Calculated properties

| formula | system | functional | remark | result |
|---|---|---|---|---|
| gas-phase ion-pair formation e⁻ + InMe2(NMe3) → InMe2⁻ + NMe3⁺ + e⁻ | - | r²SCAN-D4//ωB97X-D3(BJ) | not checked against measurements | thermochemical threshold Eth(0 K) 6.98 eV |
| Rh (fcc) sigma-9 (114)[1-10] symmetric tilt boundary containing B | one segregated atom for every 1.23 nm² of boundary | DFT-r2SCAN | this method missed its lab check | segregation energy at the most stable site, relative to an interstitial site in bulk Rh (negative = favorable segregation) -0.62 eV |
| m-HfO2 | As substitutional on O (As_O), O site, CN = 3 (Hf), d_avg = 2.08 Å, M = 0 μB (q = +7), 1 μB (q = +6) | HISS | it has rearranged away from the named sites; one charge is never the lowest (negative U); an unsure charge correction; the carrier changes its orbital on the way; one vibration describes it poorly; the host also self-traps holes; such barriers missed their lab check, and real ones can be far lower | classical hole capture barrier at charge +6 from the configuration coordinate diagram 0.01 eV; Marcus hole-capture barrier, q = +6 0.01 eV |
| O at an interstitial site in amorphous In-Ga-Zn oxide (In:Ga:Zn = 5:1:3 at. ratio) | at a site where it rests at charge 0 as a peroxide ion, with O bonded to Ga at 2.03 Å, Zn at 2.14 Å, In at 2.37 Å, and O bonded to Zn at 2.13 Å, Zn at 2.21 Å, In at 2.31 Å | DD-PBE0 | a learned potential made the glass; not checked against measurements, and a related check on crystals missed; one site in one model | (0/2-) CTL below the CBM 0.96 eV; (0/2-) CTL above the VBM 1.92 eV |
| low-density non-crystalline InGaZnO4 (mass density 4.75 g/cm³) | In atom (neighbours O at 2.04, 2.16 and 2.16 Å; nearest metal Zn at 2.96 Å; 1.96 Å from the defect) with the most spin in its sphere at an O vacancy (charge +1; the missing O was bonded to 2 In and 1 Zn; nearest metals In at 2.0 Å, In at 2.5 Å, Zn at 2.7 Å, Ga at 3.3 Å and In at 3.6 Å) | LAK on r²SCAN geometries | a learned potential made the glass; this form is never the stable one in HSE06 | s-orbital spin population in the atom's PAW sphere 0.154 electrons; p spin population ρp inside the atom's PAW sphere 0.098 electrons; net spin of d character in the atom's projector augmented-wave sphere -0.006 electrons |
| wurtzite AlN with 16.7% Sc on the cation sublattice, the Sc atoms filling neighboring basal planes in turn | zero stress, Al40Sc8N48 supercell, homogeneous polarization switching via the layered hexagonal phase | DFT-r2SCAN | the same calculation in r2SCAN+rVV10 missed its lab check; real films switch at far lower fields | intrinsic coercive field from the maximum slope of the switching path, forward 24.9 MV/cm; Ec (intrinsic, max. path slope, backward) 24.9 MV/cm |
| atomic H adsorbed on Si(111), with one H on each top Si atom | areal density of adsorbates: 0.87 nm⁻² | HSE06-D3//r²SCAN+rVV10 | not checked against measurements; at best metastable, as a reacted form is lower in r2SCAN+rVV10; a bond of the surface opens | adsorption energy (negative if bound) -0.75 eV; adsorption energy referenced to half a gas-phase H2 molecule 1.51 eV |
| iPrOH adsorbed on bare Co(0001) | molecularly adsorbed at 1.19 per nm² | r²SCAN+rVV10 | - | shortest adsorbate–surface O–Co distance 2.14 Å; largest adsorption-induced change in C-O bond length 0.029 Å |
| gas-phase reaction Si(CH3)3(OCH3) + HOSiH2OSiH2OH → Si(CH3)3(OSiH2OSiH2OH) + CH3OH | path: proton relay through the neighboring OH; second reactant: a molecular model of a pair of neighbouring silanols; surface modeled: silica | transition-state theory with Eckart tunneling on PW6B95-D3(BJ)//ωB97X-D3(BJ) | not checked against measurements; the direct proton transfer may be lower | log₁₀ of the rate coefficient in cm³ molecule⁻¹ s⁻¹ at 100 °C in the high-pressure limit -34.3; log₁₀ of the rate coefficient in cm³ molecule⁻¹ s⁻¹ at 200 °C in the high-pressure limit -30.8; log₁₀ of the rate coefficient in cm³ molecule⁻¹ s⁻¹ at 300 °C in the high-pressure limit -28.5; log₁₀ of the rate coefficient in cm³ molecule⁻¹ s⁻¹ at 400 °C in the high-pressure limit -26.9 |
| V_O–N complex near the a-HfO2/a-InGaZn4O7 interface | at a depth of 1.0 Å in amorphous HfO2 from interface 1 | HISS | one site in one model; includes a wider rearrangement of the stack; not checked against measurements | binding energy of N relative to a free N atom (positive if bound), charge state +1 before and after binding 4.74 eV |
| CH3CHOH(ads) → CH2CHOH(ads) + H(ads) on the Ni(111) surface | - | optB88-vdW//rev-vdW-DF2 | not checked against measurements | surface reaction energy ΔE, each adsorbate in its own cell -0.14 eV |
| reaction Al(CH3CH(CH2)CH3)3* → Al(CH3CH(CH2)CH3)2* + CH3CH(CH2)CH3* on Al-terminated Al3Ti(110) | - | r²SCAN+rVV10//rev-vdW-DF2 | this method puts whole depositions too far uphill | surface reaction energy ΔE, each adsorbate in its own cell -0.34 eV |
| asymmetric Σ3 (11-1)/(-1-15) tilt boundary about [1-10] in rock-salt-structured TaC | - | DFT-PBEsol | not checked against measurements | W_sep (work of separation) 4.86 J m⁻² |
| CH3C(CH2)CHC(CH2)CH2 on the (10-15) surface of ruthenium | - | r²SCAN+rVV10//rev-vdW-DF2 | the same calculation in rev-vdW-DF2 missed its lab check | formation energy (reference species: CH4(g), H2(g)) 4.12 eV |
| an extra Cu atom in amorphous Zr61Ni39 | relaxed from the largest voids, mean over sites | DFT-r2SCAN | a learned potential made the glass | Bader partial charge of copper at the transition state of the lowest-activation-energy hop -1.12 e; Bader volume of Cu at the saddle point of the lowest-barrier hop 18.1 Å3; magnetic moment of Cu at the saddle point of the lowest-barrier hop 0.0 μB; dNN(Cu) at the saddle point of the lowest-barrier hop 2.37 Å |
| AlHI2(ads) → AlI2(ads) + H(ads) on the Mo(110) surface | - | harmonic transition-state theory on r²SCAN+rVV10//rev-vdW-DF2 | the same calculation in rev-vdW-DF2 missed its lab check on barriers; a bond is so stretched that an adsorbate may be little more than its pieces; no saddle, as the path falls straight to the products; a reactant or product has no intact minimum; further bonds break past the saddle | log10 of the forward rate constant in s⁻¹ at 200 °C 11.4; log10 of the forward rate constant in s⁻¹ at 300 °C 11.7; log10 of the forward rate constant in s⁻¹ at 400 °C 11.9 |